DFT results

Task: estimate the HSE06 on r2SCAN+rVV10 geometries result for ferroelectric orthorhombic (Pca2_1) Hf0.75Zr0.25O2 with 4.69% uncompensated oxygen vacancies (per O site) (cell relaxed to zero stress, single Hf24Zr8O61 SQS, all units switched together via the tetragonal structure) (remark: not checked against measurements).
Answer: ferroelectric switching barrier 62.4 meV per formula unit

Task: estimate the r2SCAN+rVV10 result for the etch step (*Ge)(*Si)(*SiCl)SiCl + HCl(g) → (*Ge)(*Si)SiCl2 + *SiHCl (HCl breaking the Si-Si dimer bond; Ge in place of one of the site's Si neighbours) on Si(100)-(2×1), with one Cl on each dimer atom (1.18 nm² cell) (remark: not checked against measurements).
Answer: initial-state adsorption energy E_ads (negative values indicate binding) -0.15 eV and product energy with respect to the separated reactants -0.12 eV

Task: estimate the rev-vdW-DF2 result for SiI3CH3 adsorbed on Si-terminated TiSi(210) (axes b < c < a) (remark: this method missed its lab check; an adsorbate has partly split; some starts fell apart, so it may be short-lived).
Answer: adsorption energy E_ads (negative = bound) -1.98 eV and formation energy (gas-phase reference states: CH4, SiH4, HI, H2) -3.94 eV

Q: What does B2GP-PLYP-D3(BJ)//ωB97X-D3(BJ) give for electron-impact dissociative attachment of ZrBr3 gas forming ZrBr2 and Br⁻ (remark: not checked against measurements)?
A: The Eth (thermochemical, 0 K) is 1.41 eV.

Task: estimate the ωB97M-V//ωB97X-D3(BJ) result for the dissociation of gaseous TaF into Ta and F atoms (remark: not checked against measurements; includes a large, rough spin-orbit shift; an atom's spin-orbit lowering may be too small).
Answer: BDE at 0 K 5.91 eV

Task: estimate the rev-vdW-DF2//r2SCAN+rVV10 result for the reaction Y* + 3 F* + HNMe2(g) → Y vacancy + YF2(NMe2)(g) + HF(g) at a top Y atom (originally bonded to 8 F) on YF3(010) surface (surface unit cell of 1.66 nm²) (remark: r2SCAN+rVV10 missed its lab check on which materials etch).
Answer: energy of the overall reaction per atom removed 6.93 eV

Task: estimate the HSE06 on r2SCAN geometries result for an O atom (bonded to 3 Ga; 3.14 Å from the defect) at an O vacancy holding one H (charge -1; as H on metal; the missing O was bonded to 3 Ga; nearest metals Ga at 2.1 Å, Ga at 2.2 Å, Ga at 2.3 Å, Ga at 3.1 Å and Ga at 3.7 Å) in amorphous indium-gallium oxide (1:5 In:Ga) (remark: such values missed their lab check; a learned potential made the glass; metals trap two of the electrons, and in HSE06 such forms are almost never as stable as charge +1; includes a lasting rearrangement of the glass).
Answer: nuclear quadrupole coupling constant C_Q of ¹⁷O 4.76 MHz

Task: estimate the r²SCAN result for polar o-HfO2 with 6.25% of the cations replaced by Y and 1.56% of the O sites left vacant as compensation ((111) layer strained biaxially by -1%, random alloy modelled by a single Hf30Y2O63 SQS, no domain walls, long axis as 1 and polarization direction as 3, fluorite taken as the nonpolar reference) (remark: not checked against measurements).
Answer: 33 component of the piezoelectric stress tensor e -1.24 C/m², 31 component of the piezoelectric stress tensor e -1.29 C/m², 32 component of the piezoelectric stress tensor e -1.35 C/m², 15 component of the piezoelectric stress tensor e -0.18 C/m² and 24 component of the piezoelectric stress tensor e 0.63 C/m²

Task: estimate the PBEsol on HSE06 geometries result for a Hf_In-V_In pair in ZnGaInO4 in P2/m (Ga and Zn ordered in rows, charge -1, spin 1/2, on the In site with 6 O at a mean 2.19 Å and the In site with 6 O at a mean 2.19 Å, about C1 symmetry, nucleus: In with 6 O at 2.10 to 2.26 Å, 2.23 Å from the atom with the most spin).
Answer: e²Qq/h of ¹¹⁵In 143 MHz and Voronoi atomic spin population ρ -0.004 electrons

Q: What does r2SCAN-D4/SMD//B3LYP-D4 give for the aqueous oxidation of the Si-Si bond of SiH(OH)-SiH2 in the ring SiH(OH)(SiH2)3 (a cluster model of amorphous silicon) by peracetic acid (3 further explicit waters, etchant at 1 mol/L, multistep oxidation) (remark: this method missed its lab check; in ωB97M-V/SMD it lies below a neighboring minimum, so is no barrier from that side)?
A: The free energy of TS1 (Si–O formation with H transfer) relative to the isolated reactants at 25 °C is 46.9 kJ mol⁻¹.

Q: What does r2SCAN+rVV10 give for the reaction O-[C3H9Si]* + MoCl5 → O-MoCl4* + [C3H9Si]Cl at a full inhibitor layer of (dimethylamino)trimethylsilane (bound by SiMe3(NMe2) + H* → SiC3H9* + C2H7N; 2.5 per nm²) on amorphous Si2N2O surface terminated with 1.7 NH2, 3.4 OH and 3.4 NH groups per nm² (1.18 nm² surface unit cell) (remark: not checked against measurements; its edge-sharing tetrahedra may be unusually reactive; one patch of a glass that a learned potential made; the slab has a lower form)?
A: The energy of the separated products relative to the separated reactants is -0.21 eV.

Task: estimate the B3LYP-D4/C-PCM result for the fourth transition state in the aqueous oxidation of the In-N bond of In(OH)2(H2O)-NH2 (a cluster model of InN) by Br2 (3 further explicit waters, etchant at 1 mol/L, multistep oxidation; at this point: In-N breaks).
Answer: In–N_LG distance (LG: leaving group) 3.316 angstrom and imaginary frequency (absolute value) 89 cm-1

Task: estimate the rev-vdW-DF2 result for CH3C(C)C(CH)CH3/Ru(10-11) (remark: this method missed its lab check).
Answer: energy of formation from CH4(g) and H2(g) 3.42 eV

Task: estimate the r²SCAN result for V_O near the a-Al2O3/a-InGa3Zn2O8 interface (at a depth of 2.4 Å in amorphous InGa3Zn2O8 from interface 1, with 2 Ga and 2 Zn nearest neighbors, EF = E_VBM of a-InGa3Zn2O8, relative to molecular O2) (remark: one site in one model; includes a wider rearrangement of the stack; not converged with the cell's size; a lower structure may be missing; not checked against measurements).
Answer: ΔHf (q = +2) 0.50 eV

Task: estimate the r2SCAN-D4//ωB97X-D3(BJ) result for the gas-phase dissociative ionization e⁻ + GaMe3(PMe3) → GaMe2(PMe3) + CH3⁺ + 2 e⁻ (remark: not checked against measurements).
Answer: Eth (thermochemical, 0 K) 13.10 eV

Q: What does B3LYP-D4/C-PCM give for the aqueous cleavage of the Si-N bond of SiF3-NHSiH3 (a cluster model of silicon nitride) by F⁻ (3 further explicit waters, etchant at 1 mol/L, associative path) (remark: this method missed its lab check; ωB97M-V's Si-N barriers are far below those from measured etch rates)?
A: The ΔG(lower → upper point) at T = 25 °C using the barrier-determining pair from ωB97M-V is 50.4 kJ mol⁻¹.

Q: What does rev-vdW-DF2 give for CuO(hfac)* → CuO* + hfac* on the Cu(111) surface (hfac: hexafluoroacetylacetonate) (remark: this method puts whole depositions too far uphill)?
A: The reaction energy at infinite separation of the adsorbed species is 0.88 eV.

Q: What does PBE0-D3(BJ)//ωB97X-D3(BJ) give for the fragmentation of gaseous As(SiH3) into As⁻ and SiH3 upon electron attachment (remark: not checked against measurements)?
A: The Eth (thermochemical, 0 K) is 1.68 eV.

Q: What does r²SCAN give for Ga2O3 in C2/m (β-gallia structure, lattice parameters b < c < a, monoclinic angle 104°, uniaxially strained normal to the (001) plane, laterally clamped) (remark: past the first instability in r2SCAN)?
A: The lowest phonon frequency at 10.5% tensile strain (small-supercell wavevectors, translational modes excluded, negative if imaginary) is 2.19 THz.

Task: estimate the rev-vdW-DF2//r2SCAN+rVV10 result for the reaction O-H* + Si(OEt)4 → O-Si(OEt)3* + EtOH (first ligand exchange) on hydroxyl-covered α-Al2O3(0001) surface bearing 15.3 bridging OH groups nm⁻² (surface cell area 1.37 nm²) (remark: r2SCAN+rVV10 missed its lab check on barriers; a lower path may exist; the saddle covers only part of the step).
Answer: ΔE‡ (from the adsorbed state) 0.86 eV, ETS relative to separated reactants -0.09 eV, reverse reaction barrier relative to the adsorbed product state 1.30 eV and overall barrier height, largest energy difference between any state and a later, higher one, counting desorption 0.86 eV

Task: estimate the HSE06-D3(BJ)//r2SCAN+rVV10 result for the reaction Sr(acac)* + F* + Hacac(g) → Sr(acac)2* + HF(g) at a top Sr atom (originally bonded to 7 F) on SrF2(111) surface (surface unit cell of 1.29 nm²) (remark: not checked against measurements; crowded by its periodic images).
Answer: energy change on ligand uptake 0.19 eV

Q: What does B3LYP-D4/C-PCM give for the second intermediate in the aqueous cleavage of the Si-O bond of Si(OH)F2-OH by acid hydrolysis with H3O⁺ (3 further explicit waters, etchant at 1 mol/L, associative path; at this point: adduct)?
A: The Si–O_LG distance (LG: leaving group) is 1.698 angstrom.

Q: What does PBEsol on r2SCAN+rVV10 geometries give for SrTiO3 (perovskite) ((110) film at +2% biaxial strain, space group Cc, pseudocubic axes a ≤ b) (remark: not checked against measurements)?
A: The mean Z*aa(Sr) is 2.54 e, the average Born effective charge of Sr along the b axis is 2.54 e, the average dynamical effective charge of strontium in the c direction is 2.59 e, the mean Z*aa(Ti) is 6.80 e, the average Born effective charge of Ti along the b axis is 6.80 e and the average dynamical effective charge of titanium in the c direction is 6.28 e.

Task: estimate the ωB97M-V//r2SCAN+rVV10 result for the reaction O-H* + Hf(NEtMe)4 → O-Hf(NEtMe)3* + HNEtMe (Hf(NEtMe)4 = tetrakis(ethylmethylamido)hafnium) at a full inhibitor layer of acetic acid (bound by AcOH + OH* → C2H3O2* + H2O; 6.7 per nm²), less one molecule per cell, on amorphous HfO2 with 6.7×10¹⁴ OH/cm² (1.19 nm² surface unit cell) (remark: not checked against measurements; a surface atom is drawn up, over an unknown barrier; crowded by its periodic images; from a constrained structure, not a true saddle; one patch of a glass that a learned potential made; the true top may be higher).
Answer: barrier height measured from the adsorbed state 1.01 eV

Q: What does transition-state theory on optB88-vdW//r2SCAN+rVV10 give for the reaction Ru(cymene)(chd) → Ru(cymene)* + chd (Ru(cymene)(chd) = (1,3-cyclohexadiene)(p-cymene)ruthenium) on AlN(0001) slab in which three of every four top aluminum atoms carry NH2 and the fourth carries NH3 (cell footprint 1.00 nm², gas pressure set to 10 Pa) (remark: r2SCAN+rVV10 missed its lab check on sticking probabilities; a lower path may exist; an upper limit; from a constrained structure, not a true saddle; the polar slab has an unscreened field; with estimated vibrations)?
A: The log10 γ (γ = reaction probability per collision) at 250 °C is -22.2.

Q: What does rev-vdW-DF2 give for free-standing single layer of 1T-SnS2 with one adsorbed hafnium atom (remark: such values missed their lab check)?
A: The (2−/−) thermodynamic transition level above the valence band edge is 1.92 eV, the (2−/−) thermodynamic transition level below the conduction band edge is -0.44 eV and the defect level ε(-1/-2) with respect to the vacuum level is -5.02 eV.

Task: estimate the r2SCAN+rVV10 result for SiH4 adsorbed on the clean m-ZrO2(001) surface (molecular adsorbate, areal density 0.93 nm⁻²) (remark: not checked against measurements; the surface is metastable, as it has a lower form; at best metastable, as a reacted form is lower in r2SCAN+rVV10; a bond of the surface opens).
Answer: adsorption energy (negative if bound) -1.55 eV

Q: What does r2SCAN+rVV10//rev-vdW-DF2 give for CHCOH/Rh(211) (remark: the same calculation in rev-vdW-DF2 missed its lab check; the slab's lower magnetic state isn't used)?
A: The adsorption energy E_ads (negative = bound) is -4.22 eV and the ΔEf (vs. CH4(g), H2O(g), H2(g)) is 1.77 eV.

Task: estimate the r2SCAN+rVV10 result for one tungsten atom on free-standing graphene with a six-atom hole (one ring) whose 6 rim atoms each carry one fluorine atom (transition-state structure for through-plane migration across the sheet) (remark: the highest hop lies on one face, not in the crossing).
Answer: distance of the atom from the monolayer mid-plane 1.90 angstrom, net Bader charge of W 0.97 e, local magnetic moment on the W atom from Hirshfeld partitioning 3.27 μB, spin moment of the whole cell (N↑ − N↓) 4 μB, minimum W–C separation 2.03 angstrom and minimum W–F separation 2.11 angstrom

Q: What does ωB97X-D3(BJ) give for the gas-phase transition state leading from Si(CH3)3(OCH3) + HOSiH2OSiH2OH to Si(CH3)3(OSiH2OSiH2OH) + CH3OH (singlet path; path: proton relay through the neighboring OH; second reactant: a molecular model of a pair of neighbouring silanols; surface modeled: silica)?
A: The imaginary frequency ν‡ (absolute value) is 168 cm-1 and the Hirshfeld partial charge summed over the first reactant's atoms is 0.27 e.

Task: estimate the HSE06 ΔSCF on r2SCAN geometries result for S on O's site next to interstitial Zn in wurtzite ZnO in P63mc (charge +2, atom: O with 5 Zn at 2.01 to 2.13 Å, 2.0 Å from the defect) (remark: such values missed their lab check).
Answer: O 1s XPS chemical shift relative to the defect-free host 1.27 eV

Task: estimate the transition-state theory on ωB97M-V//PBE0-D3(BJ) with Lindemann falloff result for the gas-phase reaction Al(N(CH3)2)2(CH3) → AlH(N(CH3)2)(CH3) + CH3NCH2 (remark: this method missed its lab check on main-group rates).
Answer: log10 k (s⁻¹) at 300 °C in 100 Pa N2 -3.2